Ca5 N6 Si2 (space group C2/m, #12)
functional: DD-r2SCANH
DD-r2SCANH minimum direct gap minus fundamental gap: 0.34 eV

Li1 S2 Sb1 (space group Fdd2, #43)
functional: DD-r2SCANH with spin-orbit coupling
DD-r2SCANH minimum direct gap minus fundamental gap: 0.13 eV

SrZrN2 (space group R-3m)
functional: DD-r2SCANH with spin-orbit coupling
DD-r2SCANH minimum direct gap minus fundamental gap: 0.53 eV

F3 Ge1 (space group P2₁, #4)
functional: DD-r2SCANH with spin-orbit coupling
DD-r2SCANH minimum direct gap minus fundamental gap: 0.00 eV

BiCl3 (space group P63/m)
functional: DD-r2SCANH with spin-orbit coupling
DD-r2SCANH minimum direct gap minus fundamental gap: 0.26 eV

spinel lithium zinc chloride
functional: DD-r2SCANH with spin-orbit coupling
DD-r2SCANH minimum direct gap minus fundamental gap: 0.00 eV

Lu3InO6 (space group R-3)
functional: DD-r2SCANH with spin-orbit coupling
DD-r2SCANH minimum direct gap minus fundamental gap: 0.24 eV

potassium metaphosphate (space group Pnma, #62)
functional: DD-r2SCANH
DD-r2SCANH minimum direct gap minus fundamental gap: 0.00 eV

C2 O2 Rb1 (space group C2/m, #12)
functional: DD-r2SCANH with spin-orbit coupling
DD-r2SCANH minimum direct gap minus fundamental gap: 0.06 eV

Al2 Ge2 Mg1 O8 (space group Cmce, #64)
functional: DD-r2SCANH with spin-orbit coupling
DD-r2SCANH minimum direct gap minus fundamental gap: 0.08 eV

B2 Nb1 O6 Rb1 (space group Pmn2₁, #31)
functional: DD-r2SCANH with spin-orbit coupling
DD-r2SCANH minimum direct gap minus fundamental gap: 0.30 eV

CsGaSe₂-mC16
functional: DD-r2SCANH with spin-orbit coupling
DD-r2SCANH minimum direct gap minus fundamental gap: 0.09 eV

stannous monofluorophosphate (space group Cc, #9)
functional: DD-r2SCANH with spin-orbit coupling
DD-r2SCANH minimum direct gap minus fundamental gap: 0.00 eV

zinc squarate (space group I4̄, #82)
functional: DD-r2SCANH with spin-orbit coupling
DD-r2SCANH minimum direct gap minus fundamental gap: 0.40 eV

CsClF2 (space group R-3m)
functional: DD-r2SCANH with spin-orbit coupling
DD-r2SCANH minimum direct gap minus fundamental gap: 0.04 eV

Bi2 I1 Lu1 O4 (space group P4/mmm, #123)
functional: DD-r2SCANH with spin-orbit coupling
DD-r2SCANH minimum direct gap minus fundamental gap: 0.28 eV